r2SCAN predicts that Y3Pt8Al19 (space group P63/mmc) has a magnetic moment of 0.00 μ_B/atom.